Computed values

Pd₃Zn₂O₈ (space group C2/m) was studied in r²SCAN+rVV10, where its directional harmonic mean hole mass ⟨1/mh*⟩⁻¹ equals 2.683 m0.
Within MVS, Ga₂BN₂As (space group Imm2) (remark: doubtful) is found to have a directional harmonic mean hole mass ⟨1/mh*⟩⁻¹ of 0.368 m0.
Within rVV10, a free-standing 2D crystal of Tl₂HfSe₃ (space group P2₁/m) (1-layer slab) is found to have a directional harmonic mean hole mass ⟨1/mh*⟩⁻¹ of 0.434 m0.
Within r²SCAN+D3(BJ), a free-standing 2D crystal of WMoS₄ (space group Pc) (1-layer slab) (remark: doubtful) is found to have a directional harmonic mean hole mass ⟨1/mh*⟩⁻¹ of 2.618 m0.